ZnO, tantalum atom occupying a zinc lattice site (Ta_Zn), charge state +3 by DFT-HSE06 => distance from Ta to O (the 4 nearest O) 1.87 Å, stretching force constant between Ta and O (the 4 nearest O) 25.8 eV/Å²